gas-phase protolysis Co(acac)2 + CH3CH(CH3)OH → Co(CH3CH(CH3)O)(acac) + Hacac, Hacac: acetylacetone (enol), acac: acetylacetonate | ωB97X-D3(BJ) | length of the first reactant's cobalt–oxygen bond undergoing reaction: 1.95 angstrom | Mayer bond order of the reacting Co-O bond in the first reactant: 0.97 | Co Hirshfeld charge (first reactant): 0.43 e | d(H–O) of the reacting bond in the second reactant: 0.96 angstrom | Mayer bond order (MBO) of the reactive H–O bond in the second reactant: 0.98